amorphous InGaZnO4, In atom (neighbours O at 2.11, 2.16, 2.17, 2.19 and 2.30 Å; nearest metal Zn at 3.09 Å), undefected host, quenched structure no. 7 by LAK ΔSCF on r²SCAN geometries (remark: not checked against measurements; a learned potential made the glass) -> In 3d binding energy relative to the average for indium in the defect-free film 0.61 eV